crystal	space group	case	method	result
CdZnTe₂	P4̄m2, No. 115	-	DFT (LDA)	unit-cell parameter a 4.382 Å; lattice constant c 6.248 Å
rock-salt ScP	Fm-3m	Zr substituting for Sc, 1 in 16	DFT-r2SCAN	unit-cell parameter a 5.319 Å; average distance from the impurity site to the 6 nearest atoms 2.652 Å; atomic volume change ΔΩ/Ω_0 -0.381 %
InGaAsSb	R3m	Zn substituting for Ga, under +1.5% of biaxial strain in the (0001) plane (on the ordered crystal's own axes), 14.3% Zn	DFT (LDA)	unit-cell parameter a 4.332 Å; lattice constant c 21.00 Å; average distance from the impurity site to the 4 nearest atoms 2.574 Å; atomic volume change ΔΩ/Ω_0 0.166 %
K5Cl3Br2	C2/m	-	DFT-PBE	unit-cell parameter a 15.26 Å; unit-cell edge length b 4.605 Å; lattice constant c 11.29 Å
ScInYN₃	P3̄m1, No. 164	-	DFT-PBE	unit-cell parameter a 3.346 Å; lattice constant c 16.19 Å
CoPdAs	Pnma, No. 62	-	DFT-PBE	unit-cell parameter a 6.515 Å; unit-cell edge length b 3.685 Å; lattice constant c 6.925 Å; crystallographic density D_x 9.600 g/cm^3; mean NN distance 2.392 Å; shortest interatomic distance 2.307 Å
HfTaSi	Amm2, No. 38	Hf-site Y (Y_Hf) (next to 6 Si and 4 Ta), 8.33% Y substitution	DFT-PBE	unit-cell parameter a 4.482 Å; unit-cell edge length b 3.530 Å; lattice constant c 13.45 Å; average distance from the impurity site to the 10 nearest atoms 2.962 Å; atomic volume change ΔΩ/Ω_0 0.898 %
Ga₂SeS	P3m1, No. 156	Ga-site Cd (Cd_Ga) (site 4 of 4), substituted fraction x = 1/16	PBE+D3(BJ)	unit-cell parameter a 3.732 Å; lattice constant c 15.36 Å; average distance from the impurity site to the 4 nearest atoms 2.518 Å; atomic volume change ΔΩ/Ω_0 0.049 %
Mo₂SBr₂	Cmcm, No. 63	Br-site Cl (Cl_Br) (2-fold site), substituted fraction x = 1/12	r2SCAN+D3(BJ)	unit-cell parameter a 17.32 Å; unit-cell edge length b 6.616 Å; lattice constant c 11.95 Å; average distance from the impurity site to the 2 nearest atoms 2.531 Å; atomic volume change ΔΩ/Ω_0 -0.649 %
MoPtNi	Imm2, No. 44	-	DFT-PBEsol	unit-cell parameter a 2.696 Å; unit-cell edge length b 3.756 Å; lattice constant c 7.983 Å; crystallographic density D_x 14.37 g/cm^3; mean NN distance 2.620 Å; shortest interatomic distance 2.613 Å
Sn₂SH₂	C2/m, No. 12	S-site N (N_S), substituted fraction x = 1/6	rev-vdW-DF2	unit-cell parameter a 8.731 Å; unit-cell edge length b 7.674 Å; lattice constant c 5.429 Å; average distance from the impurity site to the 14 nearest atoms 2.930 Å; atomic volume change ΔΩ/Ω_0 -3.736 %
Cd2Sn2AsP3	C2	Zn substituting for Cd, 1 in 8	DFT-r2SCAN	unit-cell parameter a 13.09 Å; unit-cell edge length b 5.936 Å; lattice constant c 5.962 Å; average distance from the impurity site to the 4 nearest atoms 2.450 Å; atomic volume change ΔΩ/Ω_0 -1.449 %
VCoSi	F4̄3m, No. 216	-	DFT-PBE	unit-cell parameter a 5.417 Å
Zn2Sn3O8	P63mc	F substituting for O (next to 3 Sn), 1 in 16	DFT-r2SCAN	unit-cell parameter a 6.330 Å; lattice constant c 9.290 Å; average distance from the impurity site to the 3 nearest atoms 2.235 Å; atomic volume change ΔΩ/Ω_0 1.917 %
Hg₂Zn₃SeTe₄	Imm2, No. 44	-	DFT (LDA)	unit-cell parameter a 4.305 Å; unit-cell edge length b 4.323 Å; lattice constant c 30.52 Å; crystallographic density D_x 6.941 g/cm^3; mean NN distance 2.614 Å; shortest interatomic distance 2.474 Å
Cd₃TeS₂	Cm, No. 8	-	DFT-r2SCAN	unit-cell parameter a 7.458 Å; unit-cell edge length b 12.97 Å; lattice constant c 7.040 Å